{"compound": "a Si dangling bond (backed by one Ge, one O and one Si) with added H near the interface of SiO2 on Si0.5Ge0.5(001) strained to Si", "system": "0.7 Å into the Si0.5Ge0.5 from interface 2", "method": "HSE06", "remark": "one site in one model; a lower structure may be missing; this method missed its lab check", "dissociation energy for release of a free H atom, defect charge q = 0 in both initial and final states [eV]": 3.32, "binding energy relative to an isolated H atom (positive if bound) with the Fermi level at the valence band maximum of Si₀.₅Ge₀.₅ [eV]": 3.21, "energy released on binding a free H atom with the Fermi level in the middle of the Si₀.₅Ge₀.₅ band gap [eV]": 3.32, "H removal energy referenced to the free atom at E_F = E_v + E_g of Si₀.₅Ge₀.₅ (positive if bound) [eV]": 3.32}
{"compound": "bare Ti(0001)", "system": "C atom (in C5H14NSi; bonded to 2 H and N, and to 3 Ti of the surface) of reacted SiMe3(NMe2) (split into C5H14NSi (on Ti) and H (on Ti)), coverage 0.84 per nm²", "method": "RPBE ΔSCF on r2SCAN+rVV10 geometries", "remark": "its lab check passed, but had no case like this; other products may be lower", "C 1s core-level binding energy relative to E_F (calibrated against one experimental peak) [eV]": 285.08}
{"compound": "β-ZrF₄(1̄11) surface", "system": "reaction Zr* + 4 F* + H2(g) → Zr vacancy + ZrHF3(g) + HF(g) at a top Zr atom (originally bonded to 6 F), periodic surface cell, 1.80 nm² in area", "method": "ωB97M-V//r2SCAN+rVV10", "remark": "r2SCAN+rVV10 missed its lab check on which materials etch", "ΔE_rxn per atom removed (overall reaction) [eV]": 4.86}
{"compound": "monoclinic ZrO₂(001) hydroxylated to 7.5 bridging OH/nm²", "system": "reaction O-TiCl3* + H2O → O-TiCl2(OH)* + HCl (co-reactant's ligand exchange; following O-H* + TiCl4 → O-TiCl3* + HCl; the grafted Ti is bonded to two O and one OH of the surface), simulation box cross-sectional area: 1.07 nm2", "method": "transition-state theory on HSE06-D3(BJ)//r2SCAN+rVV10", "remark": "r2SCAN+rVV10 missed its lab check on barriers; a lower path may exist; the barrier may be largely the molecule's release from another site", "base-10 logarithm of the forward reaction rate (s⁻¹ per vacant site) for the gaseous reactant at 1 Torr and 300 °C": -3.7, "base-10 logarithm of the forward reaction rate (s⁻¹ per vacant site) for the gaseous reactant at 1 Torr and 400 °C": -3.0, "decadic logarithm of the unimolecular rate constant (s⁻¹) for reaction of the adsorbed complex at 100 °C": -9.9, "decadic logarithm of the unimolecular rate constant (s⁻¹) for reaction of the adsorbed complex at 200 °C": -5.2, "decadic logarithm of the unimolecular rate constant (s⁻¹) for reaction of the adsorbed complex at 300 °C": -2.2, "decadic logarithm of the unimolecular rate constant (s⁻¹) for reaction of the adsorbed complex at 400 °C": 0.0}
{"compound": "surface reaction SiCl₂CH₃_ads → CH₃_ads + SiCl₂_ads at the Co/Si-terminated (110) surface of CoSi₂", "method": "optB88-vdW//rev-vdW-DF2", "remark": "the same calculation in rev-vdW-DF2 missed its lab check", "activation energy from the adsorbed reactant [eV]": 1.04}
{"compound": "reaction AlH2(MeCp)* → AlH2* + (MeCp)* on Al-terminated D023-ZrAl3(110)", "method": "rev-vdW-DF2", "Al–C distance in the transition state, breaking bond [Å]": 2.38, "ν‡ (magnitude of the imaginary frequency, fixed slab) [cm-1]": 41, "net QTAIM charge on the adsorbate in the transition state [e]": -1.18, "ZPE(TS) − ZPE(reactant state) [eV]": -0.05}
{"compound": "reaction Si(SiH₃)F₂-SiH₃ + OH⁻ (Si-Si cleavage, aqueous, Si cluster model)", "system": "no extra explicit H2O, [etchant] = 1 M, associative mechanism", "method": "ωB97M-V/SMD//B3LYP-D4", "remark": "this method missed its lab check; with so few waters the separated reactants lie too high, so the etchant seems too reactive", "reactant complex (RC) electronic energy relative to infinitely separated reactants [kJ/mol]": -10.0, "ΔE_elec of the first intermediate (adduct) vs. separated reactants [kJ/mol]": -153.0, "ΔE_el(TS2, Si–Si cleavage) vs. separated reactants [kJ/mol]": -114.0, "electronic energy of the bond-cleaved second intermediate (new substituent at the center) measured from the reactants at infinite separation [kJ/mol]": -116.4, "electronic energy of the third transition state (hydrogen transfer) with respect to the separated reactants [kJ/mol]": -112.6, "E_elec(PC) rel. to isolated reactants [kJ/mol]": -216.7}
{"compound": "single molybdenum adatom on Al(111) whose surface layer is a quarter Mn", "method": "PBEsol", "remark": "the adatom is metastable, as it's lower once it enters or rearranges the surface; the adatom is partly embedded, or the surface buckles under it; the added element's arrangement is assumed", "closest Mn separation at the energetically most favourable adsorption site [Å]": 2.13, "height above the topmost atom of the clean surface at the most stable adsorption site [Å]": 0.83, "QTAIM (Bader) charge at the minimum-energy site [e]": -1.18, "magnitude of the Hirshfeld atomic spin population N↑ − N↓ of the adatom at the minimum-energy site [Bohr magnetons]": 0.32}
{"compound": "amorphous Si2N2O with 1.7 NH2, 3.4 OH and 3.4 NH per nm²", "system": "etch step (*NH)2(*O)SiF + H2O(g) → (*NH)2SiF(OH) + *OH (H2O breaking the Si-O back bond), at the Si that starts bonded to F at 1.59, O at 1.64, N at 1.69 and N at 1.71 Å, whose 1.64 Å bond breaks, 1.18 nm² cell", "method": "HSE06-D3(BJ)//r2SCAN+rVV10", "remark": "not checked against measurements; its edge-sharing tetrahedra may be unusually reactive; one patch of a glass that a learned potential made; one site of one small amorphous model; the surface is metastable, as it has a lower form", "reaction energy from separated reactants to product [eV]": -0.50}
{"compound": "amorphous 2:3:1 indium-gallium-zinc oxide", "system": "H atom (neighbours Ga at 1.58 Å (which has 3 O); nearest O at 2.50 and 2.62 Å) at an O vacancy with one H 6.0 Å away (charge -1; as H on metal; the missing O was bonded to 1 In and 2 Ga; the metals nearest to the vacant site are In at 2.0 Å, Zn at 2.3 Å, Ga at 2.5 Å, Ga at 3.0 Å and In at 3.1 Å)", "method": "HSE06 on r2SCAN geometries", "remark": "such values missed their lab check, which had only other elements; a learned potential made the glass; it may ionize in a larger cell; metals trap two of the electrons, and in HSE06 such forms are almost never as stable as charge +1", "²H quadrupole coupling C_Q (eQV_zz/h) [MHz]": 0.069, "quadrupolar asymmetry parameter η_Q": 0.17}
{"compound": "clean GaP(001)-2×4 mixed-dimer model", "system": "reaction Zn(C2H5)2(g) → ZnC2H5* + C2H5* (dissociative adsorption; ZnC2H5 goes to the P atom and C2H5 to the Ga atom) at the two atoms of one dimer (bare Ga and bare P), simulation box cross-sectional area: 2.36 nm2", "method": "HSE06-D3(BJ)//r2SCAN+rVV10", "remark": "its k-points omit Γ, so the gap may be too wide", "calculated electronic gap of the thin slab model with its surface states prior to the reaction step [eV]": 1.94, "highest occupied orbital energy E_HOMO of the unreacted slab (vacuum level at zero) [eV]": -5.05, "vacuum-referenced LUMO level of the slab prior to the reaction [eV]": -3.12, "calculated thin-slab E_g including surface states in the adsorbed-product state [eV]": 1.94}
{"compound": "third intermediate in the aqueous cleavage of the Si-N bond of Si(OH)3-NHSiH3 (a cluster model of silicon nitride) by F⁻", "system": "6 further explicit waters, etchant at 1 mol/L, associative path; at this point: adduct", "method": "ωB97M-V/SMD//B3LYP-D4", "Wiberg bond order (WBO) of the silicon–nitrogen bond to the leaving group": 0.32, "intrinsic atomic orbital partial charge on the central silicon atom [e]": 1.85, "IAO atomic charge on the departing N atom [e]": -0.94, "Si-F Wiberg bond order (new bond)": 0.50}
{"compound": "one Mn adatom on a single-layer h-BN sheet", "method": "PBEsol", "remark": "the same calculation in r2SCAN+rVV10 missed its lab check on barriers; the search for paths was incomplete", "minimum activation energy for surface diffusion by hopping [eV]": 0.003}
{"compound": "a single Ni adatom on bare GaAs(110)", "method": "r2SCAN+rVV10", "shortest interatomic distance to As at the top of the lowest hopping barrier [Å]": 2.15, "height above the topmost atom of the clean surface at the saddle point of the lowest-barrier hop [Å]": 1.33, "Bader charge at the saddle point of the lowest-barrier hop [e]": -0.03, "absolute Hirshfeld spin moment of the adatom at the saddle point of the easiest hop [Bohr magnetons]": 0.00}
{"compound": "SiH₄* → SiH₃* + H* elementary reaction on Si-terminated PtSi ((011) facet, axes b < a < c) with an F precoverage of 5.7 per nm²", "system": "slab area 1.58 × 10⁻¹⁴ cm² per cell", "method": "optB88-vdW//rev-vdW-DF2", "remark": "the same calculation in rev-vdW-DF2 missed its lab check on clean surfaces' barriers; the layer has a lower arrangement that the search missed; the surface itself rearranges; counts from the reactant's rearranged layer; it binds differently on the clean surface", "E_TS(covered) − E_TS(clean), both relative to the gas phase [eV]": 0.07}
{"compound": "Au", "space_group": "Fm3̄m, #225", "system": "substrate-free layer, 1.19 nm thick, parallel to the (111) plane, 5 layers of atoms, upper face decorated with ordered oxygen adatoms at an areal density of 6.8 nm⁻²", "method": "RPBE on rescaled r2SCAN geometries", "remark": "this method missed its lab check on elements' work functions; partly reconstructed from the ideal cut", "mean work function φ (upper and lower surfaces) [eV]": 5.47}
{"compound": "reaction Ru(Me-amd)2(CO)2* → Ru(CH3NC(CH3)NCH2)(Me-amd)(CO)2* + H* on Ru(0001) precovered with 1.3 Me-amd per nm²", "system": "1.59 nm² cell, Me-amd: N,N'-dimethylacetamidinate", "method": "harmonic transition-state theory on RPBE//rev-vdW-DF2", "remark": "the search may have missed a lower arrangement of the layer; may be too fast, as any rise to the separated fragments isn't counted", "decadic logarithm of the forward rate coefficient in s⁻¹ at 200 °C": 9.0, "decadic logarithm of the forward rate coefficient in s⁻¹ at 300 °C": 9.7, "decadic logarithm of the forward rate coefficient in s⁻¹ at 400 °C": 10.2, "log10 of the reactive sticking coefficient at 300 °C, neglecting site blocking by the layer": -15.1}
{"compound": "diffusion of the interstitial H along the Σ7 (321)[-111] symmetric tilt grain boundary in CsCl-type NiAl", "method": "r2SCAN", "remark": "not checked against measurements", "defect formation energy at the boundary minus that of the same defect in bulk NiAl [eV]": -0.54}
{"compound": "interstitial H near the SiO₂/Si(110) interface", "system": "0.3 Å into Si, measured from interface 1, 1 Si bonds (q = +1), 1 Si bonds (q = -1)", "method": "r2SCAN", "remark": "one site in one model; shallow levels aren't counted", "charge state of lowest formation energy with E_F at the silicon valence band edge [e]": 1, "stable charge state with the Fermi level at the conduction band minimum of Si [e]": -1}
{"compound": "clean (110) surface of tungsten", "system": "C atom (in C5H5; bonded to H and 2 C, and to W of the surface; C-C 1.47 to 1.49 Å, C-surface W 2.13 Å; one of 2 alike) of the adsorbed product of the step CoCp2 → Co(C5H5)* + C5H5*, adsorbate coverage of 0.88 per nm²", "method": "PBEsol ΔSCF on r2SCAN+rVV10 geometries", "remark": "not checked against measurements; the product may have lower forms", "shift in C 1s core ionisation energy (binding energy plus adsorbate-free surface work function) relative to carbon attached to 4 H in CH₄ gas [eV]": -2.10}
{"compound": "Ti5Si3", "space_group": "P63/mcm", "system": "dissolved Mg, rich limits set by the pure elements or spontaneous vacancies, ignoring other compounds", "method": "RPBE on r2SCAN geometries", "remark": "not checked against measurements", "equilibrium interstitial diffusion activation energy Q in the Ti-rich limit, measured from its lowest-energy site [eV]": 2.39, "equilibrium interstitial diffusion activation energy Q in the Si-rich limit, measured from its lowest-energy site [eV]": 3.59}
{"compound": "zinc blende AlN with Mg on 25% of the cation sites and W on 8.33% of the cation sites", "system": "stress-free, one quasi-random Al32Mg12W4N48 cell", "method": "HSE06 on r2SCAN+rVV10 geometries", "remark": "this method missed its lab check", "calculated band gap E_g (counting any defect levels) [eV]": 2.3}
{"compound": "Ga-Zn-O in the amorphous phase (Ga:Zn at. ratio 1:5)", "system": "O atom (bonded to 4 Zn; 2.89 Å from the defect) at an O vacancy (charge +2; the missing O was bonded to 2 Ga and 1 Zn; nearest metals Ga at 2.1 Å, Zn at 2.6 Å, Zn at 3.0 Å, Ga at 3.3 Å and Zn at 3.4 Å)", "method": "HSE06 on r2SCAN geometries", "remark": "such values missed their lab check; a learned potential made the glass", "nuclear quadrupole coupling constant C_Q of ¹⁷O [MHz]": -3.12}
{"compound": "clean NiSi(010) (Pnma setting, b the shortest axis)", "system": "N atom (bonded to 2 C and Sn, and to Ni of the surface; one of 2 alike) of intact adsorbed Sn(NMe2)4, adsorbate coverage of 0.44 per nm²", "method": "RPBE ΔSCF on r2SCAN+rVV10 geometries", "remark": "not checked against measurements; the thin slab distorts; the surface is metastable, as it has a lower form; at best metastable, as a reacted form is lower", "vacuum-referenced N 1s binding-energy shift (using the adsorbate-free surface work function) relative to N bonded to 2 C and Sn in gaseous Sn(NMe2)4 [eV]": -1.43}